platinum (Fm-3m), atomic sulfur adsorbed on the (111) surface, unreconstructed, with the B step (close-packed, with a triangular microfacet), on the vicinal (332) surface with terraces 12.8 Å wide, one S per 8.3 Å of step, with S at the step, bonded to 1 Pt of the step's edge / PBEsol / Δz above the unrelaxed step-edge atoms 1.77 angstrom / lateral offset from the unrelaxed step edge toward the lower terrace 0.94 angstrom / shortest S-Pt interatomic distance 2.11 angstrom
α-cristobalite SiO2(101) with 4.9 single silanols per nm², etch step (*O)3TiF + H2O(g) → (*O)2TiF(OH)···*OH (H2O adding across the Ti-O back bond; Ti in place of the reacting Si atom), 1.63 nm² cell / transition-state theory on r²SCAN+rVV10 (remark: this method missed its lab check on barriers) / decadic logarithm of the barrier-crossing frequency per vacant site in s⁻¹ from the gas at 1 Torr and 250 °C 2.7 / decadic logarithm of the barrier-crossing frequency per vacant site in s⁻¹ from the gas at 1 Torr and 600 °C 2.6 / log₁₀[k(25 °C)/s⁻¹] for reaction from the adsorbed complex 3.2 / log₁₀[k(250 °C)/s⁻¹] for reaction from the adsorbed complex 7.4 / log₁₀[k(600 °C)/s⁻¹] for reaction from the adsorbed complex 9.7
polar orthorhombic (space group No. 29) ZrO2 co-substituted with Gd (3.12% of cation sites) and Sc (3.12% of cation sites) plus compensating O-site vacancies (1.56% of O sites), stress-free, one quasi-random Zr30GdScO63 cell, single domain, axis 1 the long one and 3 along the polarization as counted from fluorite / PBEsol (remark: not checked against measurements) / C44 76 GPa / C55 75 GPa / C66 108 GPa
amorphous In-Ga-Zn oxide (In:Ga:Zn = 1:3:6), Zn atom (bonded to 4 O; 3.89 Å from the defect) at an O vacancy holding two H (charge +2; as one H on metal and a hydroxyl; the missing O was bonded to 1 Ga and 3 Zn; nearest metals Ga at 1.7 Å, Zn at 2.0 Å, Zn at 2.1 Å, Zn at 2.4 Å and Ga at 3.3 Å) / r2SCAN (remark: such values missed their lab check; a learned potential made the glass; includes a lasting rearrangement of the glass; the sign means little, as η is near 1) / ⁶⁷Zn C_Q -19.3 MHz / electric-field-gradient (EFG) asymmetry η 0.96